| formula | symmetry | system | functional | remark | result |
|---|---|---|---|---|---|
| bare monoclinic ZrO2(-111) | - | surface Zr atom (bonded to 6 O, and to N of the adsorbate; 0.9 Å below the adsorbate-free surface's top heavy atom; one of 2 alike) beside intact adsorbed Sn(NMe2)4, coverage 0.75 per nm² | r2SCAN on r2SCAN+rVV10 geometries | - | atoms-in-molecules (AIM) charge on Zr in the ground state 2.63 e; highest minus lowest initial-state Zr 3d5/2 core-level shift (CLS) among like atoms 0.20 eV |
| zircon (ZrSiO₄) | - | pair made of an O vacancy defect and interstitial H, charge -1, atom: Zr with 1 H at 1.93 Å and 7 O at 2.17 to 2.53 Å, 1.8 Å from the defect | r2SCAN meta-GGA | the vacancy's electrons may be shared out unevenly | QTAIM atomic charge of Zr in the ground state 2.47 e; Zr Bader charge variation ΔQ with respect to the perfect lattice -0.28 e |
| one Zr atom on free-standing monolayer InSe with one Se vacancy in the upper face | - | where it lands from below | r2SCAN+rVV10 | - | net atomic charge of Zr from Bader analysis 1.61 e; Hirshfeld magnetic moment of Zr 0.00 Bohr magnetons; total spin moment M_tot 0.0 Bohr magnetons; distance of closest approach between Zr and Se atoms 2.51 Å; distance of closest approach between Zr and In atoms 2.84 Å |
| hexagonal La₂O₃(0001) hydroxylated to 10.0 OH groups/nm² | - | Zr atom (in Cl3Zr; bonded to 3 Cl, and to 3 O of the surface) of the adsorbed product of the step O-H* + ZrCl4 → O-ZrCl3* + HCl, θ = 0.83 nm⁻² | r2SCAN on r2SCAN+rVV10 geometries | one of several forms of this termination; the surface is metastable, as it has a lower form; the product may have lower forms | atoms-in-molecules (AIM) charge on Zr in the ground state 2.53 e |
| β-Ga2O3 | C2/m | Zr on Ga's site next to a vacancy of Ga, charge -2, on the Ga site with 4 O at 1.84 to 1.87 Å, atom: Zr with 6 O at 2.05 to 2.09 Å, part of the defect | r2SCAN meta-GGA | - | QTAIM atomic charge of Zr in the ground state 2.65 e |
| hydroxyl-terminated α-Al₂O₃(0001) at a bridging OH coverage of 15.3 nm⁻² | - | Zr atom (in C9H24N3Zr; bonded to 3 N, and to 3 O of the surface) of the adsorbed product of the step O-H* + Zr(NEtMe)4 → O-Zr(NEtMe)3* + HNEtMe, θ = 0.73 nm⁻² | r2SCAN on r2SCAN+rVV10 geometries | the product may have lower forms | atoms-in-molecules (AIM) charge on Zr in the ground state 2.50 e; net Bader charge of the core-ionized zirconium atom, core-hole charge included 2.44 e; Bader electrons gained by the adsorbate upon core-hole creation (overestimates the charge transfer) 0.27 |
| MoSi₂ (molybdenum disilicide) | #139 | cleavage through a sheet of Zr on Mo sites in the (001) plane, C11b structure, 2.44 Zr per nm² or 1 per 4 primitive cells of the plane, neutral cell, cut between atomic planes 1.33 Å apart, with Si outermost on both sides, with Zr in the crystal before cleaving | r2SCAN meta-GGA | - | q_Bader(Zr) 1.22 e; shortest zirconium-silicon distance 2.675 Å; sheet-normal dilatation 0.12 Å |
| β-Si₃N₄ (0001) with surface densities of 6.0 nm⁻² for OH and 6.0 nm⁻² for NH | - | Zr atom (in C12H33N4Zr; bonded to 4 N, and to O of the surface) of reacted Zr(NEtMe)4 (turned into C12H33N4Zr (with H from the slab, on O)), θ = 0.67 nm⁻² | r2SCAN on r2SCAN+rVV10 geometries | the surface is metastable, as it has a lower form; other products may be lower | atoms-in-molecules (AIM) charge on Zr in the ground state 2.39 e; net Bader charge of the core-ionized zirconium atom, core-hole charge included 2.30 e; Bader electrons gained by the adsorbate upon core-hole creation (overestimates the charge transfer) 0.13 |
| orthorhombic Hf₀.₅Zr₀.₅O₂ slab between the (111) surfaces of two TiN electrodes, with a further 5.6 O atoms per square nanometre | - | Zr atom (bonded to 6 O at 2.06 to 2.34 Å and 1 H at 2.27 Å; bonded to the added H; 2.8 Å into the orthorhombic Hf0.5Zr0.5O2 from the electrode's outer plane that the polarization points away from) at H on O's site (1.2 Å outside the electrode's outer plane that the polarization points away from) in a stack | r2SCAN meta-GGA | one small model of the interface; the oxide has a head-to-head domain wall | zirconium net charge from Bader partitioning of the ground-state density 2.52 e |
| bixbyite In2O3 | Ia-3 | Zr on In's site next to interstitial O, charge -1, on the In site with 6 O at 2.13 to 2.23 Å, atom: Zr with 7 O at 2.02 to 2.37 Å, part of the defect | r2SCAN meta-GGA | - | QTAIM atomic charge of Zr in the ground state 2.64 e |
| (111) face of TiN with NH filling all positions of the missing next nitrogen layer | - | Zr atom (in Cl3Zr; bonded to 3 Cl, and to 3 N of the surface) of the adsorbed product of the step N-H* + ZrCl4 → N-ZrCl3* + HCl, θ = 1.08 nm⁻² | r2SCAN on r2SCAN+rVV10 geometries | an idealized termination; the product may have lower forms | atoms-in-molecules (AIM) charge on Zr in the ground state 2.40 e; net Bader charge of the core-ionized zirconium atom, core-hole charge included 2.20 e; Bader electrons gained by the adsorbate upon core-hole creation (overestimates the charge transfer) 1.01 |